DFT-PBEsol run on Al₃P₂As (space group Pmn2₁) finished: volume = 21 Å³/atom
GFN1-xTB (tight binding) run on ordered In₀.₂Al₀.₈P₀.₆As₀.₄ (space group Imm2), -2.4% biaxial strain parallel to (001) (remark: without LO-TO splitting) finished: highest zone-center phonon = 430 cm-1
EAM (force field) run on Ta2CuAl5 (space group P4/mmm) finished: elastic constant C11 = 151.7 GPa, elastic constant C12 = 166.6 GPa, elastic constant C13 = 96.01 GPa, elastic constant C33 = 123.7 GPa, elastic constant C44 = 37.91 GPa
MACE-MPA-0 (machine-learned potential) run on HgSc₄As₄S (space group R3m) finished: formation energy = -0.8 eV/atom
r2SCAN+D4 run on KLi₂PS₄ (space group I4̄2m), at the lattice parameters of KLi₂AsS₄ finished: mean electronic relative permittivity = 3.731, long-wavelength refractive index (mean over directions) = 1.932, birefringence (extraordinary less ordinary index) = 0.004
r2SCANh run on NaRuF₆ (space group R3̄) finished: largest spin moment on one atom = 2.248 μB
DFT-PBEsol run on ordered K₀.₅Li₀.₅BO₂ (space group I4̄) finished: formation energy = -2.2 eV/atom
optB86b-vdW run on L12 PtPd3 (space group Pm-3m), -2% biaxial strain in the (001) plane (remark: doubtful) finished: mean Fermi velocity = 2.571 10⁵ m/s
AK13 run on NaYBi2O6 (space group R3) finished: mean electronic relative permittivity = 5.701, long-wavelength refractive index (mean over directions) = 2.388
MACE-MPA-0 (machine-learned potential) run on CaZnO₂ (space group P3₁21) finished: lowest optical phonon at the zone centre (negative if imaginary) = 34.27 cm⁻¹
DFT-r2SCAN run on scheelite lutetium orthovanadate, sheared by +3% between the [100] and [001] axes finished: energy relative to the unstrained cell = 1.977 meV/atom, shear stress = 1.863 GPa
DFT-HSE06 run on Ba₃PtO₄ (space group I4/mmm), +1% biaxial (001) strain at constant perpendicular cell length finished: theoretical smallest direct gap = 3.075 eV, energy relative to the unstrained cell = 3.620 meV/atom, mean in-plane stress, positive in tension = 3.116 GPa
vdW-DF3-opt1 run on Rb₂LaBiTe₂S₂ (space group P2/m) finished: volume = 34 Å³/atom
DFT-PBEsol run on Sc4SbTe4 (space group C2/m), -1% uniaxial strain along [001] finished: density of states within about 0.2 eV of the Fermi level = 0.322 states/eV per atom, energy relative to the unstrained cell = 0.509 meV/atom, uniaxial stress, positive in tension = -0.633 GPa
HSE06+D3(BJ) run on tantalum(IV) sulfide (space group R3̄m) finished: theoretical band gap = 0.0 eV
r2SCAN+D3(BJ) run on Se₄O₉ (space group R3̄), -2% biaxial strain parallel to (0001) finished: volume = 12 Å³/atom